{"formula": "CoPt₂O₆", "sg": "P3̄1m", "case": "(101̄0)-oriented surface, film thickness 13.2 Å", "xc": "DFT (r2SCAN)", "net spin moment [μ_B/atom]": 0.55}
{"formula": "Hf₂CrN₃", "sg": "Immm", "case": "(0 0 1)-oriented surface, film thickness 9.2 Å", "xc": "HSE12s", "theoretical VBM–CBM gap [eV]": 0.00}
{"formula": "NbOsSb", "sg": "F4̄3m", "case": "V_Os[0], supercell of 24 atoms", "xc": "PBE0-1/3", "remark": "doubtful: the moment doesn't fit the electron count, so bands are partly filled on this k-mesh", "theoretical largest energy gap near the Fermi level [eV]": 0.977, "theoretical energy gap between occupied and unoccupied states [eV]": 0.000, "cell spin magnetic moment [μ_B]": 1.5, "largest local magnetic moment (spin contribution) [μ_B]": 0.262}
{"formula": "Mg6SSe5", "sg": "C2/m", "case": "(010) surface, 5.7 Å film", "xc": "hybrid DFT (HSE06)", "valence band maximum below the vacuum level [eV]": 5.08}